First-principles data

* Ti3Pt2NiSi3 (P3m1), Co substituting for Pt (site 1 of 2), 1 in 8: mBJ computed largest spacing between adjacent energy levels near the Fermi level 0.925 eV, computed gap between the highest occupied and lowest unoccupied levels 0.000 eV
* Fe5CoNi2 (P2/m), far pair: TM DOS near EF (about ±0.4 eV) 0.818 states/eV per atom, spin polarization near the Fermi level -54.83 %, net spin magnetisation per cell 32.85 μ_B, maximum local spin moment 2.668 μ_B